Simulation summary

Q: What does HSEsol give for the (001) surface of Ca4Sn2N (I41/amd) (14.3 Å film)?
A: The workfunction is 4.0 eV.

Task: estimate the r2SCAN result for La₆Te₃SeS₂ (010) (No. 12) (thickness t = 19.3 Å).
Answer: workfunction 2.4 eV

Task: estimate the r2SCAN result for a (001) film of Mg4Y3Cu2 (about 8 Å thick (on the ordered crystal's own axes), with La for the outermost Y).
Answer: workfunction 2.8 eV

Task: estimate the HSE06 result for intermetallic MgZr₃Ti₂ (110) (No. 123) (thickness t = 8.5 Å).
Answer: workfunction 3.7 eV

Q: What does SCAN+rVV10 give for intermetallic NbPd (101) (No. 123) (thickness t = 9.2 Å)?
A: The workfunction is 4.8 eV.

Q: What does HSE06 give for the (110) surface of Mn2CoAl (P4mm) (6.0 Å film)?
A: The workfunction is 4.4 eV.

Q: What does PBEsol give for the (112̄0) surface plane of yttrium zirconium nitride (YZrN₂) (No. 166) (thickness t = 13.2 Å)?
A: The workfunction is 2.3 eV.

Task: estimate the r2SCAN+rVV10 result for the (010) surface of NbRu2NiAl2 (Amm2) (6.3 Å film).
Answer: workfunction 4.7 eV

Task: estimate the HSE06 result for intermetallic Au₂Cu₃ (110) (No. 71) (thickness t = 8.6 Å).
Answer: workfunction 4.8 eV

Q: What does PBEsol give for the (100) surface plane of strontium rhodium cobalt arsenide (SrRhCoAs₂) (No. 119) (thickness t = 5.9 Å)?
A: The workfunction is 4.0 eV.

Task: estimate the vdW-DF3-opt1 result for the (010) surface plane of cesium zinc silicide (Cs₂ZnSi) (No. 63) (thickness t = 19.4 Å).
Answer: workfunction 2.2 eV

Q: What does PBEsol give for the (100) surface of Ta8Pt (I4/mmm) (19.2 Å film)?
A: The workfunction is 4.1 eV.

Task: estimate the HSE06 result for the (001) surface of TiTaB3 (Cmcm) (7.7 Å film).
Answer: workfunction 4.3 eV

Q: What does v2-sregTM give for Ir (311) (thickness t = 13.9 Å)?
A: The workfunction is 5.3 eV.
As measured, Ir (fcc, Fm-3m) has a work function of 5.27 eV.

Q: What does HSE06 give for the (100) surface plane of hafnium zirconium chromium nitride (HfZr₂Cr₂N₅) (No. 12) (thickness t = 10.4 Å) (remark: doubtful)?
A: The workfunction is 3.0 eV.

Q: What does PBEsol give for intermetallic Ag₂CuAl₂ (101̄1) (No. 166) (thickness t = 9.9 Å)?
A: The workfunction is 4.2 eV.

Q: What does rMS-RPBEl give for intermetallic Ti₃FeRh₂ (110) (No. 123) (thickness t = 4.1 Å)?
A: The workfunction is 4.1 eV.

Task: estimate the HSE06 result for the (110) surface of Ba3LaAg4 (P4/mmm) (13.9 Å film).
Answer: workfunction 2.4 eV

Task: estimate the rev-vdW-DF2 result for intermetallic Pd₂CuAl (100) (No. 139) (thickness t = 12.0 Å).
Answer: workfunction 4.9 eV

Q: What does LDA give for intermetallic Ti₅Rh₄Pt (110) (No. 123) (thickness t = 8.2 Å)?
A: The workfunction is 4.1 eV.

Q: What does PBEsol give for intermetallic Au₉Sn (100) (No. 12) (thickness t = 4.7 Å)?
A: The workfunction is 5.4 eV.

Q: What does PBEsol give for a (001) film of HfVO4 (about 10 Å thick ({110} on the underlying tetragonal axes), with Se for the outermost O) (remark: doubtful)?
A: The workfunction is 5.8 eV.

Task: estimate the r2SCAN result for intermetallic Mg₂Hf₂Ti (110) (No. 139) (thickness t = 6.4 Å).
Answer: workfunction 3.7 eV

Task: estimate the PBEsol result for the (001) surface of MoCo5Pt6 (Immm) (17.0 Å film).
Answer: workfunction 5.2 eV

Q: What does HSE06 give for intermetallic Hf₂Au₃ (100) (No. 129) (thickness t = 7.0 Å)?
A: The workfunction is 3.9 eV.

Q: What does r2SCAN give for intermetallic RuCo₂Ag (112̄0) (No. 156) (thickness t = 3.9 Å)?
A: The workfunction is 4.2 eV.

Q: What does TM give for intermetallic PtCu₃ (0001) (No. 194) (thickness t = 4.2 Å)?
A: The workfunction is 5.1 eV.

Task: estimate the BEEF-vdW result for the (100) surface of Y2ScTe2 (P4/mbm) (12.0 Å film).
Answer: workfunction 3.7 eV

Q: What does PBEsol give for the (100) surface of ScB4 (P4/mbm) (6.9 Å film)?
A: The workfunction is 4.4 eV.

Task: estimate the PBEsol result for the (010) surface plane of barium lanthanum oxide (Ba₂LaO₃) (No. 71) (thickness t = 10.6 Å).
Answer: workfunction 2.3 eV

Q: What does HISS give for intermetallic SrMg₂InSn (100) (No. 107) (thickness t = 4.7 Å)?
A: The workfunction is 3.5 eV.

Q: What does v2-sregTM give for intermetallic CaGa₂Sn (100) (No. 62) (thickness t = 10.7 Å)?
A: The workfunction is 3.7 eV.